First-principles data

With r2SCAN+D3(BJ), we obtain for CsAuHgTe2 in Cmme, no. 67 (remark: doubtful: it includes the strain energy of another functional's geometry) an E_f of -0.55 eV per atom.